DSH gives Ag4CuAuV2Te8 in I-4m2, #119 a computed band gap of 1.3 eV. DFT-PBEsol predicts that a Ru3Al2B2(100) slab in Cmmm, #65 (4.5 Å film) has a computed band gap of 0.0 eV.